DFT results

formula  space group  method  volume [Å³ per atom]
Pt2Ga2Te5  P-3m1, No. 164  r2SCAN+rVV10  27.0